Simulation summary

When monoclinic NbSO [Pm] is calculated with LDA (remark: doubtful: it includes the strain energy of another functional's geometry), the energy of mixing ΔE_mix (reference states: NbO2 and NbS2, both in space group R3m) is 4.050 meV/atom.